Calculated properties

r²SCAN+rVV10 predicts that KAgSnBr<sub>6</sub> (space group P-31c, No. 163) has a ⟨V<sub>Bader</sub>⟩(K) of 21.9 Å3, a ⟨V<sub>Bader</sub>⟩(Ag) of 20.2 Å3, a ⟨V<sub>Bader</sub>⟩(Sn) of 14.7 Å3 and a ⟨V<sub>Bader</sub>⟩(Br) of 39.2 Å3.
r²SCAN+rVV10 predicts that ordered MgI<sub>0.5</sub>Cl<sub>1.5</sub> (space group P-3m1, No. 164) has a ⟨V<sub>Bader</sub>⟩(Mg) of 5.7 Å3, a ⟨V<sub>Bader</sub>⟩(I) of 46.8 Å3 and a ⟨V<sub>Bader</sub>⟩(Cl) of 31.8 Å3.